Ge2SSe (P2_1/m, no. 11) by LDA (remark: doubtful) -> average electron effective mass 0.29 m_e